We ran r²SCAN on Au5Si2 (Cmcm, no. 63) and found that its density is 13.79 g/cm^3, its E_compound − E_competing phases is 155 meV per atom, its cohesive energy is 3.61 eV atom⁻¹ and its total DOS at the Fermi energy is 0.37 per eV per atom.

When Sr2Ge3O8 (C2/m, no. 12) is calculated with r²SCAN+rVV10, the density is 5.32 g/cm^3, the E_compound − E_competing phases is 40 meV per atom and the cohesive energy is 5.37 eV atom⁻¹.